Simulation summary

Task: estimate the DFT-PBEsol result for cubic SrTiO3 in Pm-3m, No. 221 (+1.2% uniaxial strain along [111]).
Answer: total energy per atom referenced to zero strain 1.394 meV/atom and uniaxial stress σ (positive in tension) 3.332 GPa

Q: What does DFT-r2SCAN give for ordered YSc0.5In0.5N2 in Cm, No. 8?
A: The cell volume per atom is 13 Å3/atom.